Calculations on Y₂RhSi₃ (Fmmm, No. 69) with DFT (r2SCAN) yield a mean interband ε2 from 800 to 2500 nm of 25.
With DFT (r2SCAN), we obtain for Ba2MgPd4Ga3 (P-4m2) a width of hyperbolic range of 0.00 eV and a mean interband ε2 from 800 to 2500 nm of 35.
With DFT (r2SCAN), we obtain for Pb₂CoNpO₈ (Cmmm, No. 65) a nearest neighbours (Co–O) of 2.02 Å, a nearest neighbours (Np–O) of 2.03 Å and a nearest neighbours (Pb–O) of 2.15 Å.
Calculations on BaNiGa₃ (I4mm, No. 107) with DFT (r2SCAN) yield a volume of 20.7 Å³/atom.
Calculations on C6H5N3O (P21/c) with r2SCAN+rVV10 shifted to the HSE06 gap yield a refractive index at 589 nm (along b) of 1.83, a refractive index at 589 nm (at 14° from a) of 1.86 and a refractive index at 589 nm (at 41° from c) of 1.98.
With r2SCAN+rVV10, we obtain for C₁₁H₁₄N₂O₃Pt (P1̄, No. 2) an electrons per atom (filled shells, N 2p) of 3.2, a band centre from the valence band top (filled shells, N 2p) of -6.00 eV, an electrons per atom (filled shells, H 1s) of 0.6, a band centre from the valence band top (filled shells, H 1s) of -6.00 eV, an electrons per atom (filled shells, Pt 5d) of 8.6 and a band centre from the valence band top (filled shells, Pt 5d) of -2.18 eV.
With r2SCAN+rVV10, we obtain for Te₂O₃F₂ (P1̄, No. 2) an electron mass (at 39° from b) of 0.66 m_e, an electron mass (at 28° from the normal to the ab plane) of 0.90 m_e and an electron mass (at 38° from a) of 1.6 m_e.
Calculations on Cs₂MgCrBr₆ (C2/m, No. 12) with r2SCAN+U+rVV10 yield a mean Bader charge (Cs) of 0.86 e, a mean Bader charge (Mg) of 1.71 e, a mean Bader charge (Cr) of 1.28 e and a mean Bader charge (Br) of -0.79 e.
Calculations on RbK₂Tl₃I₆ (C2/m, No. 12) with r2SCAN+SOC yield a valence spin splitting of 0.00 meV, a valence spin splitting coefficient α of 0.00 eV Å, a conduction spin splitting of 0.00 meV and a conduction spin splitting coefficient α of 0.00 eV Å.
Calculations on Ba₂Zn₄In₃Sn (P4̄m2, No. 115) with DFT (r2SCAN) yield an interband ε2 (0.5 eV) of 55, an interband ε2 (0.75 eV) of 30, an interband ε2 (1 eV) of 19, an interband ε2 (1.25 eV) of 17, an interband ε2 (1.5 eV) of 22 and an interband ε2 (2 eV) of 18.
Calculations on SrGa₂Ge₂ (Pnma, No. 62) with DFT (r2SCAN) yield an electrons per atom (filled shells, Ge 4p) of 3.1 and a band centre from the Fermi level (filled shells, Ge 4p) of -3.26 eV.
With r2SCAN+rVV10, we obtain for C₃₀H₁₈CuN₂O₈Re₂S₁₀ (P1̄, No. 2) an electrons per atom (filled shells, S 3p) of 3.7 and a band centre from the valence band top (filled shells, S 3p) of -5.12 eV.